DFT results

DFT (PBEsol) gives dipotassium monosulfide (space group Fm-3m) a change of the gap with temperature near 300 K at a fixed lattice of -0.838 meV/K, an electronic permittivity in PBEsol of 3.2, a static permittivity in PBEsol of 6.3 and a mean energy of the polar phonons in PBEsol of 28 meV.